* ScFeCo2 in R-3m, (10-11) surface: DFT (r2SCAN) surface energy per unit area 2.20 J m-2
* Sm5Ir3 (211) surface in P4/ncc: DFT (r2SCAN) (remark: perhaps lowered by a distortion) surface energy per unit area 1.08 J m-2